Calculated properties

Calculations on MgIr2Si4O12 (P-1) with r²SCAN+rVV10 yield a formation enthalpy of -2.3 eV atom⁻¹.

Calculations on TlTaO3 (Fd-3m) with DFT-r2SCAN yield a formation enthalpy of -2.5 eV atom⁻¹.

Calculations on BaNi9 (P-3) with DFT-r2SCAN yield a formation enthalpy of 0.0 eV atom⁻¹.

Calculations on RbN (I41/amd) with DFT-r2SCAN yield a formation enthalpy of -0.1 eV atom⁻¹.

Calculations on Cu2SiO3 (C2) with DFT-r2SCAN yield a formation enthalpy of -1.7 eV atom⁻¹.

Calculations on ScGaN2 (Pna21) (treated as non-magnetic) with DFT-r2SCAN yield a formation enthalpy of -1.2 eV atom⁻¹.

With r²SCAN+rVV10, we obtain for CrRuO5 (P1) a formation enthalpy of -1.5 eV atom⁻¹.

Calculations on ScZn2Ga (Cmcm) with DFT-r2SCAN yield a formation enthalpy of -0.4 eV atom⁻¹.

Calculations on Cd3Cr8GeS16 (P-4m2) with DFT-r2SCAN yield a formation enthalpy of -0.9 eV atom⁻¹.

With r²SCAN+rVV10, we obtain for KCuS (Cmcm) a formation enthalpy of -0.8 eV atom⁻¹.

Calculations on Fe3Co4Ga (Im-3m) with DFT-r2SCAN yield a formation enthalpy of -0.2 eV atom⁻¹.

Calculations on TlYNbO2 (P1) with DFT-r2SCAN yield a formation enthalpy of -2.2 eV atom⁻¹.

Calculations on CoNi2Cu (Fm-3m) with DFT-r2SCAN yield a formation enthalpy of 0.1 eV atom⁻¹.

With DFT-r2SCAN, we obtain for ScFeGa3 (Pm-3m) a formation enthalpy of -0.4 eV atom⁻¹.

With r²SCAN+rVV10, we obtain for Ba2OTe (P4/nmm) a formation enthalpy of -2.5 eV atom⁻¹.

Calculations on beryllium orthosilicate (Be2SiO4) (P21/m) with DFT-r2SCAN yield a formation enthalpy of -2.9 eV atom⁻¹. Measurements on Be2SiO4 (phenacite, R-3) find a formation enthalpy of -512.5 kcal/mol (298 K).

Calculations on Al6ON3 (P3m1) with DFT-r2SCAN yield a formation enthalpy of -1.4 eV atom⁻¹.

With DFT-r2SCAN, we obtain for Ca2TaTe4 (P-1) a formation enthalpy of -1.2 eV atom⁻¹.

With r²SCAN+rVV10, we obtain for In5BiSe (P1) a formation enthalpy of -0.2 eV atom⁻¹.

Calculations on ZrTiGe2N5 (R3m) with DFT-r2SCAN yield a formation enthalpy of -0.9 eV atom⁻¹.

With r²SCAN+U, we obtain for HfW4O12 (I4/mmm) a formation enthalpy of -2.3 eV atom⁻¹.

Calculations on CaReO3 (R-3c) with DFT-r2SCAN yield a formation enthalpy of -2.3 eV atom⁻¹.

Calculations on Sb4Se5S (P-3m1) with r²SCAN+rVV10 yield a formation enthalpy of -0.2 eV atom⁻¹.

Calculations on CaCu3HfTc3O12 (P1) with r²SCAN+U yield a formation enthalpy of -1.9 eV atom⁻¹.